1. La8Ge3AsTe4 in R-3m: r2SCAN+rVV10 E_F-referenced center of mass of the occupied Te 5s partial DOS -11.63 eV, electron occupation of the 5p subshell per tellurium atom 4.5, E_F-referenced center of mass of the occupied Te 5p partial DOS -3.37 eV
2. BaMn4Sb12 in Im-3: r2SCAN+rVV10 mean atomic volume 26.0 Å³ per atom
3. sodium hydrosulfide in P21/m: r²SCAN modulus of rigidity 11.2 GPa, Young's modulus 28.8 GPa, Poisson's ratio 0.29, crystal density 1.83 g/cm^3, bulk modulus B 22.9 GPa, universal anisotropy index (5G_V/G_R + K_V/K_R − 6) 0.81; vs lab value: NaSH (R-3m): density 1.79 g/cm³ (298 K)
4. Nb5Pt3 in Cmmm: r²SCAN formation energy per atom -0.51 eV atom⁻¹
5. P2PtRb2 in Cmcm: r2SCAN+rVV10 mean atomic volume 28.1 Å³ per atom
6. CaLaNi2Sb2 in P63/mmc: r²SCAN small-sphere absorption in water over the 400–700 nm range 20 μm²/μm³, small-sphere absorption in water over the 700–1350 nm range 8.2 μm²/μm³
7. BBaBiF10 in Pnma: r²SCAN formation energy per atom -2.93 eV atom⁻¹
8. Ge3La2Rh4Sb in P-4m2: r²SCAN formation energy per atom -0.92 eV atom⁻¹
9. Ba2In3Mg4Zn in P-4m2: r²SCAN imaginary part of the dielectric constant due to interband transitions at 0.5 eV 57, imaginary part of the dielectric constant due to interband transitions at 0.75 eV 37, imaginary part of the dielectric constant due to interband transitions at 1 eV 31, imaginary part of the dielectric constant due to interband transitions at 1.25 eV 19, imaginary part of the dielectric constant due to interband transitions at 1.5 eV 12, imaginary part of the dielectric constant due to interband transitions at 2 eV 13
10. Cu3GaZr in P21/m: r²SCAN electron occupation of the 4p subshell per gallium atom 2.7, E_F-referenced center of mass of the occupied Ga 4p partial DOS -3.60 eV
11. Al2CuMnRh4 in P4/mmm: r²SCAN DOS at E_F 0.54 per eV per atom
12. Ni8Al2Si in C2/m: r²SCAN DOS at E_F 0.77 per eV per atom
13. Ba2In4IrNi in Amm2: r²SCAN real relative permittivity (n² − k²) at 633 nm -4.1, Im(ε) at 633 nm 13
14. Ba2CuGa6Rh in R-3m: r²SCAN real relative permittivity (n² − k²) at 633 nm 2.9, Im(ε) at 633 nm 25
15. manganese(III) sulfate in R-3: r2SCAN+U modulus of rigidity 34.0 GPa, Young's modulus 81.1 GPa, Poisson's ratio 0.19, crystal density 3.03 g/cm^3, bulk modulus B 43.9 GPa, universal anisotropy index (5G_V/G_R + K_V/K_R − 6) 0.29; vs lab value: density 3.24 g/cm³ (hexagonal)
16. FeMnZr2 in Fm-3m: r²SCAN real relative permittivity (n² − k²) at 633 nm 1.2, Im(ε) at 633 nm 13